DFT results

| Formula | Case | Functional | Remark | +1/-1 thermodynamic transition level with respect to the VBM of bixbyite In2O3 [eV] | Transition level below conduction band of bixbyite In2O3 (+1/-1) [eV] | E_t − E_v (+1/-1), a-Al2O3 [eV] | Energy from the +1/-1 transition level up to the amorphous Al2O3 CBM [eV] |
|---|---|---|---|---|---|---|---|
| near-interface hydrogen interstitial in a-Al2O3/bixbyite-In2O3(001) | 2.3 Å into bixbyite In2O3 from interface 1, bonded to 1 O in charge state +1 and to 2 In in charge state -1 | HSE | one site in one model; one charge is only metastable; its depth differs with its charge; this method missed its lab check | 3.49 | -0.89 | 3.64 | 1.80 |